With rVV10, we obtain for Bi2STeBr2 (No. 156) (remark: without LO-TO splitting) a highest zone-center phonon frequency of 228 cm⁻¹.
Calculations on Ir (iridium) (No. 166) with DFT-PBEsol (remark: without LO-TO splitting) yield a highest zone-center phonon frequency of 195 cm⁻¹.
With PET-OMat-S (machine-learned potential), we obtain for Ni2PdCo (No. 160) ((0001) in-plane biaxial strain of +1.2%) (remark: without LO-TO splitting) a highest zone-center phonon frequency of 293 cm⁻¹.
Calculations on TaNaLi2S4 (No. 111) ((001) in-plane biaxial strain of +4.5%) with DFT (r2SCAN) (remark: without LO-TO splitting) yield a highest zone-center phonon frequency of 440 cm⁻¹.